- SiO$_2$(101) (α-cristobalite, single SiOH: 4.9 nm⁻²), C atom (in C5H9N2, which has no bond to the surface; bonded to H, C and N; one of 2 alike) of reacted 1,3-dimethylimidazol-2-ylidene (turned into C5H9N2 (with H from the slab, with no bond to the surface)), 0.61 nm⁻² coverage: r2SCAN+rVV10 (remark: other products may be lower) bond length C-H 1.08 Å, bond length C-C 1.36 Å, bond length C-N 1.37 Å, height above the adsorbate-free surface's top heavy atom 1.7 Å